First-principles data

PBEsol gives Si: the Si(001) surface with 1 Al and 3 N added, structure bf1e60 an E − E_start of 0.64 eV.